First-principles data

## orthorhombic InNbO4 (Cmmm, No. 65)
DFT (LDA) results
remark: doubtful: it includes the strain energy of another functional's geometry
energy of formation: -2.56 eV per atom

## orthorhombic Cr5MnSb3 (Imm2, No. 44)
DFT-PBE results
energy of formation: 0.31 eV per atom